First-principles data

| Compound | Symmetry | Case | Theory | Remark | Result |
|---|---|---|---|---|---|
| Hf$_{3}$Rh$_{2}$CuGaAl$_{2}$ | Cm | - | HSE06 | doubtful: the average over energy may be far from the value at the Fermi level itself, and can even change the other way | electronic density of states near the Fermi level (within about 0.4 eV) 0.248 states/eV per atom |
| La$_{2}$ScTe$_{2}$S$_{2}$ | I4/mmm | neutral Te-on-S antisite (TeS), cell size N$_{atoms}$ = 35 | r2SCAN | - | largest displacement of a host atom 0.206 angstrom |
| CdInSbS(11$\bar{2}$0) slab | R3m | 4.4 Å thin film | HSE06 | - | calculated minimum direct energy gap 2.636 eV |
| YbNi2P2 | I4/mmm | (100) surface, 9.6 Å film | r2SCAN+rVV10 | - | electronic density of states near the Fermi level (within about 0.2 eV) 1.209 states/eV per atom |
| CaMgAgGa | F-43m | (110) surface, 9.8 Å film | PBEsol | - | E$_{vac}$ − E$_{F}$ 3.24 eV |
| tantalum niobium vanadium nitride Ta$_{2}$Nb$_{2}$VN$_{5}$ | P$\bar{6}$m2 | neutral Nb-site vacancy (v$_{Nb}$), supercell size: 40 atoms, reference: pure elements | PBEsol | - | ΔE$_{f}$ 4.02 eV |
| Zr$_{3}$Au$_{2}$In intermetallic | P4/mmm | (101) surface plane, 12.0 Å thin film | PBEsol | - | electronic density of states near the Fermi level (within about 0.2 eV) 1.049 states/eV per atom |
| Ca$_{2}$H$_{3}$Br(10$\bar{1}$0) slab | P$\bar{3}$m1 | 10.0 Å thin film | HISS | - | calculated minimum direct energy gap 2.941 eV |
| mercury zinc selenide HgZn$_{5}$Se$_{6}$ | R3 | neutral Hg-on-Se antisite (HgSe) (site 3 of 4), cell size N$_{atoms}$ = 24 | r2SCAN | - | mean outward NN displacement Δr around the defect 0.163 angstrom; largest displacement of a host atom 0.244 angstrom |
| barium arsenide Ba$_{2}$As | I4/mmm | P atom occupying an As lattice site (PAs), substitution level 1/10 | LDA | doubtful: it includes the strain energy of another functional's geometry | substitution energy E$_{sub}$ 0.30 eV |
| ScTi$_{2}$Ga$_{4}$ intermetallic | I4/mmm | (101) surface plane, 8.3 Å thin film | PBEsol | - | E$_{vac}$ − E$_{F}$ 4.48 eV |
| gold silver germanide Au$_{5}$Ag$_{4}$Ge | P4/mmm | (101) surface plane, 11.4 Å thin film | PBEsol+D3(BJ) | - | electronic density of states near the Fermi level (within about 0.2 eV) 0.328 states/eV per atom |